[r2SCAN] orthorhombic Ca2RhPdZn (Imm2): optical dielectric constant (real part, 633 nm) = -1.6, Im(ε) at 633 nm = 12
[r2SCAN] orthorhombic Pt6B (Fddd): optical dielectric constant (real part, 633 nm) = -13, Im(ε) at 633 nm = 18
[r2SCAN] Nb12MoAl3 (Pmmm): optical dielectric constant (real part, 633 nm) = -7.6, Im(ε) at 633 nm = 30
[r2SCAN] SrRu4As12 (Im-3): optical dielectric constant (real part, 633 nm) = 20, Im(ε) at 633 nm = 5.5
[r²SCAN+rVV10] LaYRu (I4mm): optical dielectric constant (real part, 633 nm) = 1.6, Im(ε) at 633 nm = 20
[r2SCAN] tetragonal Sc6C2Bi3 (I4/mmm): optical dielectric constant (real part, 633 nm) = 12, Im(ε) at 633 nm = 11
[r2SCAN] orthorhombic Ca3Au2Zn9 (Immm): optical dielectric constant (real part, 633 nm) = -14, Im(ε) at 633 nm = 15
[r2SCAN] tetragonal HfZn2Sn (P4/mmm): optical dielectric constant (real part, 633 nm) = 9.1, Im(ε) at 633 nm = 23